Calculated properties

gaseous FeCpMe(CO), name: carbonyl(cyclopentadienyl)(methyl)iron
functional: ωB97M-V without VV10//ωB97X-D3(BJ)
remark: not checked against measurements
mean static electronic polarisability: 16.6 Å³

Au(111) (clean surface), ordered monolayer of the phosphonic acid C8H19O3P (R-PO(OH)2 → RPO3H* + ½ H2, R = octyl), 3.43 molecules per nm², 1 per cell
functional: rev-vdW-DF2
remark: this kind of calculation missed its lab check; such changes were mostly too negative; without the herringbone reconstruction
ΔΦ: -0.83 eV